Calculated properties

Task: estimate the result of a mean-field microkinetic model on RPBE//rev-vdW-DF2 (worse than guessing on published processes) for CoSi2-on-CoSi2(111) thermal ALD (Si-terminated starting surface, CoH(PF3)4 pulse then SiH2Cl2 pulse) (doses: 10 Pa for 2 s then 100 Pa for 10 s, with 5 s purges) (remark: this model missed its lab check; growth from the precursor alone may be false; some by-products' volatility is assumed; no growth of CoSi2; that may be false, as this functional puts deposition too far uphill).
Answer: net growth per cycle (GPC) of Co at 400 °C 0.00 atoms/nm² and net growth per cycle (GPC) of Si at 400 °C 0.00 atoms/nm²

Q: What does a mean-field microkinetic model on optB88-vdW//rev-vdW-DF2 (worse than guessing on published processes) give for Co growth on Co(0001) by thermal ALD from the amidinate Co(Me-amd)2 and then CH3CH(CH3)OH (doses: 10 Pa for 2 s then 100 Pa for 10 s, with 5 s purges, Me-amd: N,N'-dimethylacetamidinate) (remark: this model missed its lab check; the model has no sink for the precursor's carbon, so any that stays limits growth; saturation is unsure, as dense layers rebuild the surface; no growth of Co, with solid C favoured; that may be false, as this functional puts deposition too far uphill)?
A: The net growth per cycle (GPC) of Co at 100 °C is 0.00 atoms/nm², the net growth per cycle (GPC) of Co at 200 °C is 0.00 atoms/nm², the net growth per cycle (GPC) of Co at 300 °C is 0.00 atoms/nm² and the net growth per cycle (GPC) of Co at 400 °C is 0.00 atoms/nm².

Q: What does a mean-field microkinetic model on r2SCAN+rVV10//rev-vdW-DF2 (worse than guessing on published processes) give for thermal ALD of CoSi on Co/Si-terminated CoSi(100) from Co(CO)3(NO), then Si3H8 (doses: 10 Pa for 2 s then 100 Pa for 10 s, with 5 s purges) (remark: this model missed its lab check; growth from the precursor alone may be false; the model has no sink for the precursor's carbon, so any that stays limits growth; saturation is unsure, as dense layers rebuild the surface; the slab's lower magnetic state isn't used; unlimited, CVD-like growth from an endless supply of gas, off the film's composition, with solid SiO2 favoured; the amount may depend on the film's assumed reach; the precursor alone deposits more if its residues can form a compound)?
A: The net growth per cycle (GPC) of Co at 400 °C is 25 atoms/nm² and the net growth per cycle (GPC) of Si at 400 °C is 50 atoms/nm².